crystal, space group, system, theory, remark, result
In4Al4AsP5Sb2, P1, -, HSE06, -, average nearest-neighbor distance around As (CN = 4) 2.507 angstrom
half-Heusler GePdZr, -, "(110) slab, 10.8 Å slab", HSE06, -, electron affinity χ 3.8 eV
GeNi₂Pd₂Ti, "P4mm, no. 99", -, GGA-PBEsol, "doubtful: the average over energy may be far from the value at the Fermi level itself, and can even change the other way", density of states within about 0.4 eV of the Fermi energy 0.541 states/eV per atom
CoFe₄Ni₁₁, "P4/mmm, no. 123", -, r²SCAN, -, density of states within about 0.4 eV of the Fermi energy 0.575 states/eV per atom; electron spin polarization in an energy window around E_F -50.81 %; maximum spin magnetic moment on a single atom 3.216 Bohr magnetons